| Crystal | Space group | Method | Shear modulus μ [GPa] | Young's modulus of elasticity [GPa] |
|---|---|---|---|---|
| IrNb$_{6}$Li | Pm$\bar{3}$ | r2SCAN meta-GGA | 73 | 193 |
| Ga$_{5}$Mn$_{13}$Cu$_{6}$Te$_{24}$ | C222 | r2SCAN+rVV10 | 15 | 41 |
| AlY$_{2}$TeSeBr$_{3}$Cl$_{2}$ | C2 | r2SCAN meta-GGA | 5 | 14 |
| Bi$_{3}$Yb$_{4}$ | I$\bar{4}$3d | DFT (PBEsol) | 27 | 68 |
| Sn$_{4}$MgLi$_{7}$Na$_{4}$ | P$\bar{4}$3m | r2SCAN meta-GGA | 19 | 46 |
| Ta$_{4}$GeSi$_{7}$ | P6$_{2}$22 | r2SCAN meta-GGA | 153 | 362 |
| GeSiHI | P3m1 | r2SCAN+rVV10 | 17 | 43 |
| In$_{2}$Zn$_{3}$As$_{2}$Se$_{2}$S | Imm2 | r2SCAN meta-GGA | 30 | 77 |
| Ti5B6 | Cmmm | r2SCAN meta-GGA | 217.8 | 495 |
| Ga$_{4}$Sc$_{3}$O$_{10}$ | R$\bar{3}$m | r2SCAN meta-GGA | 57 | 143 |
| Ni3B | R-3c | DFT (PBEsol) | 57 | 157 |
| GaGeAsSe | P6$_{3}$mc | r2SCAN+rVV10 | 22 | 54 |
| PdZn$_{2}$HgO$_{4}$ | P2/m | r2SCAN meta-GGA | 14 | 37 |
| CaDyNi3P3O | P4/nmm | r2SCAN meta-GGA | 62 | 157 |
| Al$_{3}$Ru | I4/mmm | r2SCAN meta-GGA | 77 | 199 |
| CuLaO$_{3}$ | R$\bar{3}$c | r2SCAN+U | 71 | 187 |
| orthorhombic Ba$_{2}$SiO$_{4}$ | Pnma | r2SCAN meta-GGA | 38 | 98 |
| Ga$_{2}$Zn$_{2}$SrN$_{4}$ | P4/m | r2SCAN meta-GGA | 69 | 177 |
| Pt$_{2}$ScLuSb$_{2}$ | P$\bar{4}$m2 | r2SCAN meta-GGA | 58 | 151 |
| Ag$_{3}$Sr$_{6}$TlTe$_{14}$ | P6$_{3}$/mcm | r2SCAN+rVV10 | 19 | 49 |
| CaFeO3 | Pnma | r2SCAN+U | 85 | 218 |
| MgBiO$_{3}$ | R3 | r2SCAN meta-GGA | 59 | 152 |
| Sn$_{2}$Lu$_{6}$NaN$_{9}$ | P$\bar{3}$1m | r2SCAN+rVV10 | 128 | 311 |
| Pt$_{3}$LaCa$_{6}$ | P6$_{3}$mc | r2SCAN meta-GGA | 14 | 38 |